First-principles data

Within HSE06, N on O's site in amorphous InGaZnO4 (mean over 3 sites with 1 In + 2 Ga + 1 Zn around the replaced O) (remark: a learned potential made the glass; not checked against measurements, and a related check on crystals missed; a single hole may be bound too weakly) is found to have a donor level (+/0) below E_c of 0.65 eV.